Calculated properties

Formula; System; Method; Remark; min. N-Ga bond distance [Å]; Longest N–Ga bond length [Å]; Bond length between surface N and adsorbate Mo [Å]
clean (10-10) surface of GaN; "surface N atom (bonded to 3 Ga, and to Mo of the adsorbate; 0.1 Å above the adsorbate-free surface's top heavy atom) beside reacted MoO2Cl2 (split into ClMoO2 (on Ga and N) and Cl (on Ga)), adsorbed at a surface density of 1.01 × 10¹⁴ per cm²"; r²SCAN+rVV10; other products may be lower; 1.99; 2.02; 1.95